ordered In<sub>0.5</sub>Ga<sub>0.5</sub>Sb(11-20) surface (P3m1) (9.1 Å film) was studied in LDA, where its ionization potential equals 5.0 eV.
Within HSE03, ordered VSnS<sub>3</sub>Te<sub>0.5</sub>Se<sub>0.5</sub> (P3m1) is found to have a theoretical band gap of 0.0 eV.
A neutral Zr vacancy in HfZr2TiO8 (I-42m) (24-atom cell) was studied in PBEsol (remark: doubtful: the cell isn't fully relaxed), where its net spin moment of the cell equals 0.336 μB and its largest spin moment on one atom equals 0.072 μB.
A neutral H vacancy in AlH3 (Fd-3m) (64-atom cell) was studied in PBEsol (remark: doubtful), where its net spin moment of the cell equals 1 μB.
Ta replacing Zr (6-fold site) in Ba<sub>2</sub>Zr<sub>7</sub>O<sub>16</sub> (R-3) (1 in 7) was studied in PBEsol, where its substitution energy equals 2.4 eV.
Measurements on In2O3 (Ia-3) find an ionisation energy of 8.15 eV. Within PBE, corundum-type In<sub>2</sub>O<sub>3</sub>(10-11) surface (4.6 Å film) is found to have an ionization potential of 5.9 eV.
N replacing O (3-fold site) in MgPbSn<sub>2</sub>O<sub>6</sub> (R3) (1 in 18) was studied in PBE, where its substitution energy equals 4.3 eV.
A neutral vacancy on the Pt sublattice (5-fold site) in MoPt<sub>2</sub>Si<sub>3</sub> (Pmc2<sub>1</sub>) (24-atom cell, from the pure elements) was studied in SevenNet-l3i5 (machine-learned potential), where its formation energy equals 1.7 eV.
Within PET-OMAD-S (machine-learned potential), ordered Si<sub>0.5</sub>Ge<sub>0.5</sub>O<sub>2</sub>(010) surface (Cmmm) (9.3 Å film) is found to have a surface energy of 1.2 J/m².
Within TPSS, Ta substituting for Ti in TiNiSi2 (Pmmm) (under +1.5% of biaxial strain in the (010) plane ({110} on the underlying tetragonal axes), 25% Ta) is found to have a density of states within about 0.4 eV of the Fermi level of 0.492 states/eV per atom.
Ge replacing P (site 2 of 3) in ordered Ga<sub>0.8</sub>Al<sub>0.2</sub>P (I-4m2) (20% Ge) was studied in PBEsol, where its theoretical gap between filled and empty levels equals 0.000 eV.
The (010) surface of InGa3AlAs5 (Imm2) (8.1 Å film) was studied in PBEsol, where its mean distance to the nearest neighbour equals 2.459 Å, its distance between the film's outermost nuclei equals 6.797 Å and its shortest distance between two atoms equals 2.422 Å.